First-principles data

GaInSb₂ model | HSE with spin-orbit coupling, exact exchange interpolated by composition | lower of the Γ–X and Γ–L valley separations: 0.324 eV